Calculated properties

r²SCAN run on amorphous indium-gallium oxide (2:1 In:Ga), O atom (bonded to 3 In; 3.00 Å from the defect) at an O vacancy holding one H (charge +1; as H on metal; the missing O was bonded to 2 In and 1 Ga; nearest metals In at 1.9 Å, In at 2.1 Å, Ga at 2.6 Å, Ga at 3.1 Å and Ga at 3.3 Å) (remark: such values missed their lab check; a learned potential made the glass) finished: quadrupole coupling C_Q of ¹⁷O = 3.30 MHz, field-gradient asymmetry η = 0.31
HSE06 on r2SCAN geometries run on amorphous In-Ga-Zn oxide (In:Ga:Zn = 5:1:6), In atom (neighbours O at 2.08, 2.12, 2.13, 2.15 and 2.17 Å; nearest metal Zn at 3.02 Å; 4.37 Å from the defect) at an O vacancy holding one H (charge 0; as H on metal; the missing O was bonded to 2 In and 2 Zn; nearest metals In at 1.8 Å, In at 2.0 Å, In at 2.5 Å, Zn at 2.5 Å and Zn at 2.8 Å) (remark: a learned potential made the glass; it may ionize in a larger cell; this form is never the stable one in HSE06) finished: net s spin on the atom (in its PAW sphere) = 0.002 electrons, net p spin on the atom (in its PAW sphere) = 0.002 electrons, net d spin on the atom (in its PAW sphere) = 0.001 electrons
r2SCAN ΔSCF on r2SCAN+rVV10 geometries run on (-111)-oriented monoclinic ZrO2 after surface hydroxylation (4.5 × 10¹⁴ OH/cm² in bridging sites), C atom (in C7H11HfN; bonded to H, 2 C and Hf; one of 5 alike) of the adsorbed product of the step O-H* + O-Hf(C5H5)(NMe2)2* → (O)2Hf(C5H5)(NMe2)* + HNMe2 (earlier: HfCp(NMe2)3 binds at O-H and loses NMe2 as HNMe2), adsorption density 0.75 nm⁻² (remark: its lab check passed, but had no case like this; the product may have lower forms) finished: core-level C 1s binding energy (from the vacuum level of the adsorbate-free surface, calibrated to one measured line) = 289.50 eV
HSE06 run on Si, boron interstitial (remark: the guest may have taken a host atom's site) finished: distance from the B atom to its nearest neighbour, Si (charge +1) = 2.04 Å